DFT results

Compound	System	Theory	Remark	Result
Na₂Si₂O₅ glass	reaction Si-O + HF → Si-F + H-O of one molecule with one Si-O bond, at one 1.61 Å bond picked as typical, with the attacked Si bonded to 4 O, and the leaving O to 2 Si at an angle of 162° to the bond	transition-state theory on r2SCAN+rVV10	not checked against measurements; a learned potential made the glass; other bonds change too; includes the molecule's move from another atom, where it may react more easily; leaves out any barrier to the bond's final parting; a higher saddle may lie on the way; no tunnelling or back reaction	common logarithm of the preexponential factor A in s⁻¹ (T = 25 °C, zero-point contribution included) 12.9; common logarithm of the preexponential factor A in s⁻¹ (T = 400 °C, zero-point contribution included) 12.6; common logarithm of the preexponential factor A in s⁻¹ (T = 900 °C, zero-point contribution included) 12.5
amorphous GeSe2	reaction Se-Se + H2 → Se-H + H-Se of one molecule with one Se-Se bond, at one 2.35 Å bond picked as typical, with the attacked Se bonded to 1 Se and 1 Ge, and the leaving Se to 1 Se and 1 Ge at an angle of 94° to the bond	transition-state theory on r2SCAN+rVV10	not checked against measurements; a learned potential made the glass; other bonds change too; no tunnelling or back reaction	common logarithm of the preexponential factor A in s⁻¹ (T = 25 °C, zero-point contribution included) 11.5; intrinsic rate constant at 400 °C with the molecule in place at the bond (log10 of the value in s⁻¹) -1.5; log10 of the number of reactions per bond per second at 400 °C when equilibrated with the gas at 1 bar -5.0; common logarithm of the preexponential factor A in s⁻¹ (T = 400 °C, zero-point contribution included) 11.3; intrinsic rate constant at 900 °C with the molecule in place at the bond (log10 of the value in s⁻¹) 3.9; log10 of the number of reactions per bond per second at 900 °C when equilibrated with the gas at 1 bar 0.3